BaIn2P2 (P2/m) by r2SCAN+rVV10 shifted to the HSE06 gap -> calculated blueshift of the absorption onset from the bandgap 0.41 eV, direct-transition absorption onset at α = 10 × 10⁴ cm⁻¹ 2.29 eV, coefficient of direct absorption for 589 nm light 5.9 per μm, theoretical maximum power conversion efficiency of a 0.5 μm thick solar cell from direct absorption 24.7 %
NiMnCr2O6 (R3, #146) by r2SCAN+U -> cell volume per atom 10 Å³ per atom